Simulation summary

r2SCAN+rVV10 predicts that the band of the Si-O stretch of OH bonded to Si (one mode per cell) at the reacting site after the step O-H* + O-MoO2Cl* → (O)2MoO2* + HCl (earlier: MoO2Cl2 binds at O-H and loses Cl as HCl) on fully passivated Si(100)-2×1 with one OH on each dimer atom along one side of the row and one H on each along the other (1.2 nm² cell) (remark: the product may have lower forms) has a bond length averaged over the stretching bonds of 1.670 Å, a Cartesian interatomic force constant along the bond of 23.0 eV/Å² and a share of the assigned vibration in the band of 75 %.
r2SCAN+rVV10 gives an O atom (in C8H19HfO3; bonded to H and Hf, and to Hf of the surface) of the adsorbed product of the step O-Hf(OtBu)3* + H2O → O-Hf(OH)(OtBu)2* + tBuOH (earlier: Hf(OtBu)4 binds at O-H and loses OtBu as tBuOH) on HfO<sub>2</sub>(-111) (monoclinic, hydroxylated, 2.3 terminal OH nm⁻² + 2.3 bridging OH nm⁻²) (coverage 0.76 per nm²) (remark: the product may have lower forms) a bond distance R(O–H) of 0.96 Å, a bond distance R(O–Hf) of 2.07 Å, an oxygen–hafnium bond distance to the surface of 2.22 Å and a height above the topmost non-hydrogen atom of the adsorbate-free surface of 0.4 Å.
finite-field PBEsol gives those unreacted N-H bonds that were held in place (7 per cell) around the step O-H* + HfCl4 → O-HfCl3* + HCl on (0001) face of beta-Si<sub>3</sub>N<sub>4</sub> carrying 6.0 OH sites and 6.0 NH sites per nm² (1.5 nm² cell) (remark: not checked against measurements; each bond is taken as a local mode) a total IR int. of their str. modes (before step, out-of-plane E-field) of 92 km/mol.
r2SCAN+rVV10 gives the reaction F* + H* → HF(g) (recombinative desorption) at facing atoms of two dimer rows (Ge-F and Ge-H) on otherwise saturated H/Si(001)-(2×1) surface (2.36 nm² cell) a surface-normal dipole of the simulation cell at the TS minus that of the surface before reaction (positive outwards) of 0.12 e Å, a Hirshfeld charge Q<sub>Hirsh</sub> (reacting F, TS) of -0.19 e and a Hirshfeld charge Q<sub>Hirsh</sub> (reacting H, TS) of 0.05 e.
HSE06 on r2SCAN+rVV10 geometries gives cubic zinc-blende GaN with 8.33% of the cations substituted by Be and 8.33% by Zr (stress-free, one quasi-random Ga40Be4Zr4N48 cell) (remark: this method missed its lab check) a computed band-gap energy (counting any defect levels) of 3.21 eV.
RPBE predicts that C grain-boundary diffusion in the (11-22)[1-100] symmetric tilt GB of HCP Ru (remark: the same calculation in r2SCAN missed its lab check) has an E<sub>m</sub>(C_i) along [1-100] of 1.74 eV and an E<sub>m</sub>(C_i) along [11-2-3] of 1.49 eV.
DFT-PBEsol predicts that randomly placed Re atoms on Al sites in Al3Sc in Pm-3m (2.9 per 100 lattice sites, or 4% of the Al sites) has a calculated density of 3.56 g/cm³ and a volume dilatation referred to a perfect lattice of as many sites (uncertain by no less than 0.5 percentage points) of -0.6 %.
HISS predicts that a Ga dangling bond (backed by three N) with added F near the interface of Si3N4 on the polar faces of GaN (0.6 Å into the GaN from interface 1, the Ga face, (0001), of GaN against Si3N4) (remark: one site in one model; shallow levels aren't counted; a lower structure may be missing) has a q (E<sub>VBM</sub> ≤ E<sub>F</sub> ≤ E<sub>CBM</sub>, GaN) of 0.00 e.
r2SCAN ΔSCF on r2SCAN+rVV10 geometries gives a C atom (in CHO2; bonded to H and 2 O) of reacted HCOOH (split into CHO2 (on Sn) and H (on O)) on clean rutile SnO<sub>2</sub>(110) (coverage 0.78 per nm²) (remark: its lab check passed, but had no case like this; other products may be lower; less sure, as electrons probably drifted into a level that the hole pulls down) a C 1s core-level binding energy (CLBE, from the surface's pre-adsorption vacuum level, aligned to one measured peak) of 295.30 eV.
LAK on r2SCAN geometries predicts that a Ga atom (bonded to 4 O; to 5 O without the defect; 3.39 Å from the defect) at an O vacancy holding one H (charge -1; as H on metal; the missing O was bonded to 1 In and 2 Ga; nearest metals In at 1.5 Å, Ga at 2.1 Å, Ga at 2.1 Å, In at 3.2 Å and Ga at 3.4 Å) in indium gallium oxide (amorphous, 2 In per 1 Ga) (remark: such values missed their lab check; a learned potential made the glass; the structure isn't a minimum in HSE06; it may ionize in a larger cell; metals trap two of the electrons, and in HSE06 such forms are almost never as stable as charge +1) has a C_Q(⁷¹Ga) of -17.7 MHz.
rev-vdW-DF2 predicts that the reaction AlCpI2* → AlI2* + (Cp)* on Al/Ir-terminated IrAl(110) (remark: this method missed its lab check; an adsorbate's ring lies on the surface, and has nearly left its metal; further bonds break past the saddle) has a barrier height from the adsorbed reactant to the transition state of 0.71 eV.
r2SCAN with a full core hole predicts that an O atom (neighbours Zn at 1.86 Å (which has 3 O), Zn at 1.89 Å (4 O), In at 2.05 Å (5 O)) in underdense amorphous InGaZnO<sub>4</sub> of density 5.24 g/cm³ (defect-free, quenched sample 8, 1 eV broadening, energy scale calibrated to ZnO's measured peak) (remark: such values missed their lab check; a learned potential made the glass) has a leading-edge position of the O K-edge XAS at σ<sub>abs</sub> = 0.25 Mb of 531.73 eV, an intensity-weighted mean energy of the O K-edge absorption (528–548 eV) of 538.43 eV, an energy position of peak 1 of 5 in the O K-edge X-ray absorption near-edge structure of 533.1 eV, an O K-edge photoabsorption peak location (no. 2 of 5) of 534.9 eV, an energy position of peak 3 of 5 in the O K-edge absorption spectrum of 537.4 eV and an oxygen K-edge absorption peak energy (4th of 5 peaks) of 540.0 eV.
DFT-r2SCAN gives La-substituted polar orthorhombic HfO<sub>2</sub> with La on 12.5% of cation sites and 3.12% of the O sites vacant to compensate it ((001) film at +2% biaxial strain, one quasi-random Hf28La4O62 cell) (remark: not checked against measurements; the polar phase is strongly distorted) a direction-averaged clamped-strain static permittivity of 27.9, a static dielectric constant perpendicular to the film plane at constant strain of 30.8, a mean electronic dielectric constant of 4.60, a clamped static relative permittivity along a (long axis) of 22.6, a constant-strain static dielectric constant, b-axis component of 30.3 and a static dielectric tensor component ε<sub>33</sub> at fixed strain, with 3 along the polar axis c of 30.8.
r2SCAN+rVV10 predicts that the reaction O-H* + SiMe2Cl2 → O-SiMe2Cl* + HCl (first ligand exchange) on amorphous SiO<sub>2</sub> surface with 4.1 OH groups per square nanometer (1.45 nm² cell) (remark: one patch of a glass that a learned potential made) has a position of the slab's highest filled level on the vacuum scale prior to the reaction step of -8.14 eV, a lowest unoccupied orbital energy of the unreacted slab on the vacuum scale of -1.94 eV and a surface-normal dipole of the simulation cell at the TS minus that of the surface before reaction (positive outwards) of -0.12 e Å.
RPBE ΔSCF on r2SCAN+rVV10 geometries predicts that a C atom (in C2H5Al; bonded to 3 H and C) of reacted AlEt3 (split into C2H5Al (on Pt) and 2 × C2H5 (on Pt)) on adsorbate-free Pt (111) facet (coverage 0.94 per nm²) (remark: not checked against measurements; other products may be lower; a charge-transfer final state, so the main line may lie higher) has a core-level C 1s binding-energy shift (relative to C bonded to 3 H and C in gaseous AlEt3, after adding the adsorbate-free surface's work function) of -0.34 eV.
DFT-HSE06 gives interstitial H in amorphous In-Si oxide (In:Si = 14:1) (152-atom sample no. 5) (remark: a learned potential made the glass; not checked against measurements; the RPA puts such levels lower in energy) a level depth E<sub>C</sub> − ε(+1/-1) with each charge at its own most stable site (charge -1 limited to the hydride form) of -1.48 eV and a trap depth below E<sub>C</sub> of the (+1/-1) level, with the energetically preferred site taken for each charge of -1.07 eV.
harmonic transition-state theory on r2SCAN+rVV10//rev-vdW-DF2 predicts that the reaction HfCpCl3* + SiI3* → HfCpCl2* + SiClI3* on Si-terminated HfSi(210) (axes b < c < a) (remark: the same calculation in rev-vdW-DF2 missed its lab check on barriers; an adsorbate has partly split; the barrier may be too low, as DFT didn't follow the whole path) has a 200 °C forward rate constant per site at unit coverages, log10(k/s⁻¹) of -6.5, a 300 °C forward rate constant per site at unit coverages, log10(k/s⁻¹) of -3.0 and a 400 °C forward rate constant per site at unit coverages, log10(k/s⁻¹) of -0.5.
DFT-r2SCAN gives rs-Al<sub>0.67</sub>Sc<sub>0.33</sub>N with 4.17 cation% Mg and 4.17 cation% Ti (stress-free, one quasi-random Al28Sc16Ti2Mg2N48 cell) (remark: the same calculation in r2SCAN+rVV10 missed its lab check) a ΔE relative to wurtzite of 105.3 meV per formula unit.
r2SCAN+rVV10 predicts that the reaction Si-H* + InMe3 → Si-InMe2* + CH4 (ligand exchange on a hydrogen-ended surface) on 4H-SiC(0001):H, one H atom per outermost Si (0.98 nm² cell) (remark: not checked against measurements; on the hexagonally stacked one of this polytype's two terraces) has a reactant E<sub>ad</sub> (negative for exothermic adsorption) of -0.42 eV, an energy of the separated products relative to the separated reactants of -0.92 eV, a ΔE (separated reactants → adsorbed products, before desorption) of -1.08 eV and a desorption energy E<sub>des</sub> of the gaseous product of 0.16 eV.
rev-vdW-DF2 gives an ordered monolayer of the alkyne C10H18 (R-C≡CH → RCC* + ½ H2, R = octyl) on Ni(111) (clean surface) (3.85 molecules per nm², 1 per cell) (remark: not checked against measurements; uncertain by about 0.2 μB) a spin moment change Δm<sub>s</sub> of the FM slab on coating of -1.3 μB per molecule.
DFT (LDA) gives Ce-alloyed polar Pca2₁ HfO<sub>2</sub> with Ce on 12.5% of cation sites ((111) film at 0% biaxial strain, one quasi-random Hf28Ce4O64 cell, uniform polarization reversal with oxygen crossing the cation planes, through Pbcm) (remark: the same calculation in r2SCAN+rVV10 missed its lab check; real films switch at far lower fields) a forward-switching intrinsic E<sub>c</sub>, from the steepest gradient of the energy–polarization path of 17.9 MV/cm and an ideal coercive field from the steepest point of the switching energy profile, backward of 17.8 MV/cm.
binary-encounter-Bethe (BEB) theory on G0W0 levels//ωB97X-D3(BJ) gives gaseous MoCl3(NH2) (name: amidotrichloromolybdenum) (remark: not checked against measurements) a total cross section for ionization by electron impact at 10 eV of 0.166 Å², a total cross section for ionization by electron impact at 12 eV of 0.607 Å², a total cross section for ionization by electron impact at 15 eV of 3.10 Å², a total cross section for ionization by electron impact at 20 eV of 7.55 Å², a total cross section for ionization by electron impact at 30 eV of 13.2 Å² and a total cross section for ionization by electron impact at 50 eV of 17.6 Å².
DFT-r2SCAN predicts that N on O's site next to a vacancy of In in bixbyite In2O3 in Ia-3 (on the In site with 6 O neighbours at a mean 2.19 Å, net spin 1 μB at charge +1 and 2 μB at charge 0, in a metastable form at charge +1) (remark: one charge is never the lowest (negative U)) has an offset ΔQ of the potential energy curve minima for charge states +1 and 0 of 4.24 amu^½ Å and a maximum ionic displacement between the +1 and 0 charge states of 0.53 Å.
PBEsol on HSE06 geometries gives a complex of strontium replacing hafnium and strontium replacing hafnium (Sr<sub>Hf</sub>–Sr<sub>Hf</sub>) in ordered Hf<sub>0.5</sub>Zr<sub>0.5</sub>O<sub>2</sub> in Pc, No. 7 (polar orthorhombic phase, Hf and Zr in alternate (001) planes, charge -1, spin 1/2, about C1 symmetry, nucleus: Zr with 7 O at 2.02 to 2.29 Å, 3.99 Å from the atom with the most spin) (remark: this charge is never the stable one) a ⁹¹Zr quadrupole coupling constant C<sub>Q</sub> of 23.0 MHz and a Voronoi spin population of the atom of 0.011 electrons.
DFT-r2SCAN predicts that a free-standing 0.47 nm diameter [100] nanowire of Cu3Al in Pmmn (with the a axis shorter than b, 6 atoms per repeat, as Al2Cu4) (remark: this method missed its lab check on elements' work functions) has a workfunction ϕ of 3.99 eV.
ωB97M-V/SMD//B3LYP-D4 gives the aqueous cleavage of the Si-N bond of Si(SiH3)3-NHSiH3 (a cluster model of silicon-rich nitride) by HF (3 further explicit waters, etchant at 1 mol/L, associative path) (remark: this method missed its lab check; ωB97M-V's Si-N barriers are far below those from measured etch rates) a gas-phase electronic component of the free-energy barrier at 25 °C of 1.0 kJ mol⁻¹, a continuum solvation component of the Gibbs free energy barrier at 25 °C of -8.5 kJ mol⁻¹, a vibrational zero-point term in the activation Gibbs energy at T = 25 °C of 11.6 kJ mol⁻¹, a finite-temperature enthalpy correction to the Gibbs free energy barrier (without ZPVE) at 25 °C of 0.1 kJ mol⁻¹ and a -TΔS term in the Gibbs free energy barrier at 25 °C of 52.6 kJ mol⁻¹.
DFT-r2SCAN predicts that Fe at the coincidence interface of Ru(0001) with β-Si3N4(0001) (one solute atom per 1.58 nm², matched at 25:3 surface cells, rotated by 30°, Si3N4 strained by 2.6% and 2.6%) (remark: this method missed its lab check; an idealized interface, with no sites tried inside the Si3N4; the fracture surfaces are metastable; includes a transfer of charge that parted faces wouldn't have) has a Rice-Wang change in work of separation per solute atom, solute on the Si<sub>3</sub>N<sub>4</sub> fracture surface (negative if embrittling) of 0.37 eV and a solute-induced change in the work of separation per unit area, with the solute left on the Si<sub>3</sub>N<sub>4</sub> fracture surface of 0.04 J/m2.
B3LYP-D4/C-PCM gives the reaction of OH⁻ with Si(OH)<sub>3</sub>-C<sub>6</sub>H<sub>5</sub> in water that breaks the Si-C bond (cluster model of an as-made or post-plasma low-k film) (3 further explicit waters, etchant at 1 mol/L, associative path) (remark: this method missed its lab check; B3LYP-D4 and ωB97M-V disagree, so the saddle may be misplaced) a rise in G at 25 °C evaluated between the same two points as the ωB97M-V barrier of 150.6 kJ mol⁻¹.
B3LYP-D4/C-PCM with no outer waters gives Ti(C<sub>5</sub>H<sub>7</sub>O<sub>2</sub>)(H<sub>2</sub>O)<sub>4</sub>²⁺ (aq) (octahedral, doublet, ligand bound by 2 carbonyl O; ligand, in any protonation state: acetylacetonate) a bond length r(O-H) at the H bearing the most positive charge of 0.972 Å, a ZPE of 550.9 kJ mol⁻¹ and a coordination number of Ti of 6.
ωB97M-V//ωB97X-D3(BJ) predicts that gas-phase MoOCl<sub>3</sub> + HN(CH<sub>3</sub>)<sub>2</sub> ⟶ MoO(N(CH<sub>3</sub>)<sub>2</sub>)Cl<sub>2</sub> + HCl has a transmission coefficient κ (Eckart tunneling, highest TS, 100 °C) of 1.1, a transmission coefficient κ (Eckart tunneling, highest TS, 200 °C) of 1, a transmission coefficient κ (Eckart tunneling, highest TS, 300 °C) of 1 and a transmission coefficient κ (Eckart tunneling, highest TS, 400 °C) of 1.
HSE06 on r2SCAN+rVV10 geometries gives a freestanding ZrO<sub>2</sub> membrane with (110) faces and 6 cation layers, derived from the tetragonal P42/nmc polymorph (indexed on a 3.6 × 3.6 × 5.2 Å cell, with 1 HF taken up on each face per 26 Å² cell) (remark: not checked against measurements; the bare film is only metastable; it may have no barrier to the lower form; sensitive to the arrangement of H; only metastable) a change in ionization potential relative to the bare film (from the bulk VBM, averaged over both surfaces) of -0.03 eV.
DD-r2SCAN + one-dimensional multiphonon theory with HSE06 coupling gives In on P's site in zinc-blende InP in F-43m (net spin 3 μB at charge +1 and 2 μB at charge 0) (remark: such values missed their lab check badly, and real capture can be far faster) a σ<sub>p</sub> (direct multiphonon, 300 K, q = 0) of 9.4e-18 cm².